First-principles data

Compound & Symmetry & Functional & Result \\
\hline
barium manganese tetrafluoride (BaMnF4) & Cmc21 & r2SCAN+U & elastic stiffness C44 21.4 GPa; elastic stiffness C55 36.5 GPa; elastic stiffness C66 23.2 GPa \\
CsBr2F & P4/mmm & r2SCAN+rVV10 & elastic stiffness C11 27.2 GPa; elastic stiffness C12 14.3 GPa; elastic stiffness C13 8.2 GPa; elastic stiffness C33 93.1 GPa; elastic stiffness C44 1.6 GPa; elastic stiffness C66 11.5 GPa \\
C11H8IN3O & P-1 & r2SCAN+rVV10 & elastic stiffness C24 0.6 GPa; elastic stiffness C25 1.1 GPa; elastic stiffness C26 0.3 GPa; elastic stiffness C34 -9.7 GPa; elastic stiffness C35 4.6 GPa; elastic stiffness C36 -0.3 GPa \\
AuTi6Sb & Pm-3 & DFT (r2SCAN) & elastic stiffness C11 240 GPa; elastic stiffness C12 73.0 GPa; elastic stiffness C44 70.2 GPa \\